Calculated properties

Formula & Method & Shortest Cu-Cu distance [Å] \\
\hline
Σ37 (750)[001] symmetric tilt grain boundary in fcc Cu & DFT (r2SCAN) & 2.27 \\